## O on Zr(0001) exposed to 30 L O2 at 400 K
kinetic Monte Carlo on r²SCAN (VASP) results
oxygen coverage: 0.48 ML

## oxygen on Mo(110), after 30 L of O2 at 450 K
kinetic Monte Carlo on the mean of r²SCAN and BEEF-vdW results
oxygen coverage: 0.76 ML

## oxygen on Pd_ML/Pt(111) exposed to 1000 L O2 at 250 K
kinetic Monte Carlo on the mean of r²SCAN and BEEF-vdW results
remark: a saddle wasn't confirmed
oxygen coverage: 0.18 ML

## oxygen on a monolayer of Rh on Ir(111), after 100 L of O2 at 600 K
kinetic Monte Carlo on r²SCAN (VASP) results
oxygen coverage: 0.49 ML

## O on Ru(0001) exposed to 100 L O2 at 300 K
kinetic Monte Carlo on BEEF-vdW (Quantum ESPRESSO) results
oxygen coverage: 0.76 ML

## O on Ta(110) exposed to 13.7 L O2 at 350 K
kinetic Monte Carlo on r²SCAN (VASP) results
oxygen coverage: 0.31 ML

## O on Co(0001) exposed to 100 L O2 at 250 K
kinetic Monte Carlo on BEEF-vdW (Quantum ESPRESSO, lattice side: 18, runs: 8) results
oxygen coverage: 0.33 ML

## O on Ti(0001) exposed to 37 L O2 at 400 K
kinetic Monte Carlo on the mean of r²SCAN and BEEF-vdW results
remark: a bulk oxide is more stable
oxygen coverage: 0.88 ML

## O on Ni(111) exposed to 220 L O2 at 200 K
kinetic Monte Carlo on r²SCAN (VASP) results
oxygen coverage: 0.48 ML

## oxygen on Nb(110), after 10 L of O2 at 450 K
kinetic Monte Carlo on the mean of r²SCAN and BEEF-vdW results
oxygen coverage: 0.51 ML

## oxygen on Pd_ML/Ru(0001) exposed to 1 L O2 at 450 K
kinetic Monte Carlo on BEEF-vdW (VASP) results
oxygen coverage: 0.00 ML

## oxygen on Ru_ML/Re(0001) exposed to 1.5 L O2 at 200 K
kinetic Monte Carlo on the mean of r²SCAN and BEEF-vdW results
remark: a saddle wasn't confirmed
oxygen coverage: 0.37 ML

## O on W(110) exposed to 10 L O2 at 300 K
kinetic Monte Carlo on r²SCAN (our DFT code) results
oxygen coverage: 0.26 ML

## oxygen on a monolayer of Pt on Ru(0001), after 30 L of O2 at 400 K
kinetic Monte Carlo on PET-MAD (a learned potential) results
oxygen coverage: 0.41 ML

## oxygen on Pt_ML/Ir(111) exposed to 100 L O2 at 300 K
kinetic Monte Carlo on BEEF-vdW (VASP) results
oxygen coverage: 0.00 ML

## oxygen on Mo_ML/W(110) exposed to 30 L O2 at 400 K
kinetic Monte Carlo on r²SCAN (VASP) results
oxygen coverage: 0.46 ML